| crystal | symmetry | case | method | remark | result |
|---|---|---|---|---|---|
| GaN | - | defect pair of B at the Ga position and Mn at the Ga position, charge 0, spin 2, about C1 symmetry, nucleus: Ga with 4 N at 1.94 to 1.96 Å, 3.24 Å from the atom with the most spin | PBEsol on HSE06 geometries | - | nuclear quadrupole coupling constant (NQCC) of gallium-69 2.92 MHz; N↑ − N↓ in the atom's Voronoi cell 0.013 electrons |
| amorphous oxide of In and Zn in the atomic ratio 1:2 | - | Zn atom (bonded to 4 O; 3.95 Å from the defect) at an O vacancy with one H 4.2 Å away (charge -1; as H on metal; the missing O was bonded to 2 In and 2 Zn; the metals nearest to the vacant site are In at 1.6 Å, Zn at 2.0 Å, Zn at 2.5 Å, In at 3.1 Å and Zn at 3.3 Å) | DFT (r2SCAN) | such values missed their lab check; a learned potential made the glass; it may ionize in a larger cell; metals trap two of the electrons, and in HSE06 such forms are almost never as stable as charge +1 | ⁶⁷Zn NMR quadrupolar coupling parameter C_Q 19.6 MHz; asymmetry η_Q of the quadrupole coupling tensor 0.77 |
| Si(100)-2×1 fully terminated by H–Si–Si–H dimers | - | reaction Si-H* + Al(NMe2)3 → Si-Al(NMe2)2* + HNMe2 (ligand exchange on a hydrogen-ended surface), A_cell = 1.18 nm² | r2SCAN+rVV10 | not checked against measurements | activation energy from the adsorbed state 0.75 eV; energy of the activated complex with the isolated reactants taken as zero 0.10 eV; reverse barrier from the adsorbed products 1.52 eV; overall E_a (max. rise from any state to a later state, incl. desorption) 1.44 eV |
| bare anatase TiO2(101) | - | ordered monolayer of the phosphonic acid C12H24F3O3P (R-PO(OH)2 → RPO3H* + H*, R = 12,12,12-trifluorododecyl, H* on a surface anion), 3.45 molecules per nm², 2 per cell | rev-vdW-DF2 | this kind of calculation missed its lab check | monolayer thickness (top atom of the uncoated surface to top atom of the molecules, excluding H) 13.2 Å |
| polar o-HfO2 with 12.5% of the cations replaced by Gd and 3.12% of the O sites left vacant as compensation | - | Hf28Gd4O62 SQS (one configuration), (001) film strained biaxially by -2%, collective polarization reversal with role reversal of polar and spacer layers | DFT (PBEsol) | not checked against measurements; includes an atom's hop to another site | ΔE_sw (switching barrier) 50.6 meV per formula unit; ΔE(reversed − initial), same dopant site occupancy 45.1 meV per formula unit; half the switched polarization along c 46.2 μC cm⁻² |
| GaAs | - | Ag in an interstitial position, most stable geometry for each charge state | hybrid DFT (HSE06) | - | E_f(strained) − E_f(unstrained) for q = +1 at E_F = E_VBM, hydrostatic ΔV/V_0 = -1.5% 122 meV; E_f(strained) − E_f(unstrained) for q = +1 at E_F = E_VBM, hydrostatic ΔV/V_0 = +1.5% -116 meV; E_form(ε_biax = -2%) − E_form(ε_biax = 0), (001) plane, q = +1, E_F = E_V 267 meV; E_form(ε_biax = +2%) − E_form(ε_biax = 0), (001) plane, q = +1, E_F = E_V -42 meV; change in defect formation energy at -1% strain under uniaxial stress along [110], charge state +1, Fermi level at the VBM 104 meV; change in defect formation energy at +1% strain under uniaxial stress along [110], charge state +1, Fermi level at the VBM -11 meV |
| vacancy-compensated Gd-doped Hf0.25Zr0.75O2 in the antipolar Pbca structure, 6.25% Gd on cation sites, 1.56% V_O on O sites | - | 0 GPa, Zr23Hf7Gd2O63 quasirandom supercell, single configuration | r2SCAN+rVV10 | not checked against measurements | relative energy (polar Pca2_1 phase = 0) -10.7 meV per formula unit |
| amorphous In-Ga-Zn oxide (In:Ga:Zn = 5:1:3) | - | O atom (bonded to 4 In at 2.14 to 2.21 Å), defect-free, quenched sample 5 | LAK on r2SCAN geometries | such values missed their lab check; a learned potential made the glass | C_Q(¹⁷O) 2.35 MHz |
| amorphous In-Ga-Zn oxide (In:Ga:Zn = 1:3:2) | - | O atom (bonded to 2 Ga and 1 Zn; 2.48 Å from the defect) at an O vacancy holding one H (charge -1; as H on metal; the missing O was bonded to 2 Ga and 1 Zn; nearest metals Ga at 1.5 Å, Ga at 1.7 Å, Zn at 2.3 Å, Ga at 3.2 Å and Ga at 3.3 Å) | DFT (r2SCAN) | not checked against measurements; a learned potential made the glass; metals trap two of the electrons, and in HSE06 such forms are almost never as stable as charge +1; without the cell's charged background, about 0.2 eV higher per unit of positive charge; with the core hole its sign may differ | O 1s BE shift (initial state only) vs. mean O BE of the defect-free film 0.18 eV; initial-state oxygen 1s core-electron binding energy minus that of the same atom without the defect -0.27 eV |
| amorphous In-Ga-Zn-O (In:Ga:Zn = 2:1:3) | - | O atom (bonded to 2 In, 1 Ga and 1 Zn at 1.98 to 2.25 Å), pristine, quenched model 5 | LAK on r2SCAN geometries | such values missed their lab check; a learned potential made the glass | C_Q(¹⁷O) -2.05 MHz |
| initially bare Mo(100), then modified (added S: 15.2 per nm²) | - | recoil ejection of S from the surface, kick along the outward normal to the S atom, which has 3 S-Mo bonds to the surface and is outermost, 0.79 nm² cell at 0 K, one trajectory after a recoil of 6.365 eV | r2SCAN molecular dynamics | - | potential energy change at 8.87 fs 1.37 eV; potential energy change at 19.84 fs 3.44 eV; potential energy change at 35.14 fs 4.87 eV; potential energy change at 56.75 fs 5.43 eV; potential energy change at 82.22 fs 5.72 eV |
| clean C54-TiSi2(001) | - | N atom (bonded to 2 C and Zr, and to Ti of the surface; one of 3 alike) of intact adsorbed ZrCp(NMe2)3, 0.64 nm⁻² coverage | PBEsol ΔSCF on r2SCAN+rVV10 geometries | not checked against measurements; the thin slab distorts; the surface is metastable, as it has a lower form; at best metastable, as a reacted form is lower | core-level N 1s binding-energy shift (relative to N bonded to 2 C and Zr in gaseous ZrCp(NMe2)3, a mean over 3 such atoms, after adding the adsorbate-free surface's work function) -0.22 eV |
| amorphous oxide of Ga and Zn in the atomic ratio 1:5 | - | O atom (neighbours Ga at 1.82 Å (which has 4 O), Zn at 1.94 Å (4 O), Zn at 1.96 Å (4 O)), pristine, quenched model 7, 1 eV broadening, energies calibrated against the measured ZnO peak | r2SCAN with half a core hole | not checked against measurements; a learned potential made the glass | absolute height of the 1st of 3 peaks in the oxygen K-edge absorption spectrum 0.80 Mb; peak absorption cross section at the oxygen K edge (2nd peak out of 3) 1.25 Mb; absolute height of the 3rd of 3 oxygen K-edge absorption peaks 0.45 Mb |
| Rh(CH2CHCH2)(CO) adsorbed on Rh(100) | - | - | optB88-vdW//rev-vdW-DF2 | the same calculation in rev-vdW-DF2 missed its lab check | E_form using solid Rh and CH4, H2O and H2 gases as references 3.02 eV |
| HfZrO4 | Pc | Si on Hf's site next to a vacancy of O, on the O site with 2 Hf + 1 Zr neighbours at a mean 2.11 Å, net spin 0 μB at charge 0 and 1 μB at charge -1, in a metastable form at charge 0 | DD-r2SCAN | one vibration describes it poorly; from an extrapolated curve; such barriers missed their lab check, and real ones can be far lower | classical e⁻ capture barrier (CCD curve crossing, q_initial = 0) 0.03 eV |
| the reaction Si(CH3)3* → Si(CH3)2* + CH3* on Co(0001) | - | - | r2SCAN+rVV10//rev-vdW-DF2 | the same calculation in rev-vdW-DF2 missed its lab check | forward barrier E_a,fwd, referenced to the adsorbed reactant 0.48 eV |